Simulation summary

Crystal  Symmetry  System  Functional  Remark  Result
cubic Cd3ZnSe4  P-43m  -  PBE  -  lowest optical phonon at the zone centre (negative if imaginary) 40.37 cm⁻¹; birefringence (extraordinary less ordinary index) 0.000
orthorhombic boron nitride (BN)  Fmm2  biaxial ε∥ = -1.5%, (010) plane  rev-vdW-DF2  -  lowest optical phonon at the zone centre (negative if imaginary) 735.2 cm⁻¹
trigonal Cu2ScGaO4  P-3m1  -  MACE-MPA-0 (machine-learned potential)  -  lowest optical phonon at the zone centre (negative if imaginary) 51.17 cm⁻¹
tetragonal HfZrN2  P4/mmm  biaxial ε∥ = +1.6%, (001) plane  r2SCAN  -  lowest optical phonon at the zone centre (negative if imaginary) 170.4 cm⁻¹
LiCoSc2  Fm-3m  on the lattice of LiRhSc2  LDA  doubtful: differences from other cells or methods may come from unequal k-meshes, smearings or other settings  lowest optical phonon at the zone centre (negative if imaginary) 131.4 cm⁻¹
trigonal GaAl2PAs2  P3m1  -0.75% [0001] uniaxial strain  PBE  -  lowest optical phonon at the zone centre (negative if imaginary) 62.82 cm⁻¹
tetragonal Ga4Al3As6P  I-4m2  -  GFN1-xTB (tight binding)  -  lowest optical phonon at the zone centre (negative if imaginary) 41.16 cm⁻¹
SnSiO4  P2  -  SevenNet-l3i5+D3(BJ) (machine-learned potential)  -  lowest optical phonon at the zone centre (negative if imaginary) 38.68 cm⁻¹